DFT results

crystal & system & functional & remark & length of the shortest ruthenium–hydrogen bond [Å] & maximum Ru–H bond length [Å] & minimum bond distance r_min(Ru–Ru) [Å] & maximum Ru–Ru bond length [Å] & bond length between surface Ru and adsorbate Si [Å] \\
\hline
Ru(0001)-(1×1)-H with H in all fcc hollows & surface Ru atom (bonded to 4 H and 9 Ru, and to Si of the adsorbate; 0.3 Å above the adsorbate-free surface's top heavy atom; one of 2 alike) beside intact adsorbed SiH2(NHtBu)2, coverage 0.63 per nm² & r2SCAN+rVV10 & at best metastable, as a reacted form is lower & 1.66 & 1.92 & 2.71 & 2.89 & 2.45 \\